Simulation summary

| formula | system | method | remark | energy relative to the antipolar Pbca film [meV per formula unit] |
|---|---|---|---|---|
| tetragonal (P42/nmc) Hf0.5Zr0.5O2 with Al on 6.25% of the cation sites and compensating vacancies on 1.56% of the O sites | clamped to the polar phase's (111) plane at -3% biaxial strain, in its own lowest orientation, one quasi-random Hf15Zr15Al2O63 cell | DFT (LDA) | the same calculation in r2SCAN+rVV10 missed its lab check; the tetragonal cell is distorted, and is tetragonal only on average | -49.0 |